First-principles data

crystal & space group & system & theory & remark & ΔE$_{f}$ [eV] \\
\hline
In3Ga3Al2Sb8 & Cm & neutral F interstitial, 48-atom cell, from the pure elements & PBEsol+D3(BJ) & doubtful: it includes the strain energy of another functional's geometry & -2.6 \\
In$_{3}$CuAg$_{8}$ & P3m1, No. 156 & neutral missing Ag atom (v$_{\mathrm{Ag}}$) (site 6 of 8), supercell size: 48 atoms, reference: pure elements & HSE06 & doubtful: it includes the strain energy of another functional's geometry & 0.7 \\
In$_{12}$MgCa$_{3}$ & P4/mmm, No. 123 & neutral missing In atom (v$_{\mathrm{In}}$) (site 3 of 5), supercell size: 32 atoms, reference: pure elements & PBEsol & doubtful & 0.7 \\
PtNiAl3 & P3m1 & neutral Al vacancy (site 1 of 9), 45-atom cell, from the pure elements & PET-OMat-S (machine-learned potential) & - & 3.0 \\